DFT results

clean Si(100)-p(2×2) asymmetric-dimer surface after addition of 13.5 F/nm², one impact of a neutral 15 eV Ar atom, straight down the normal, aimed 0.72 Å off the F atom sitting 1.0 Å above the top and 1.81 Å off the Si atom sitting 0.2 Å below the top, slab at 0 K by r2SCAN (remark: not checked against measurements; one trajectory, not a mean) -> reaction energy for initial slab + free projectile → relaxed slab + outgoing species at rest 1.87 eV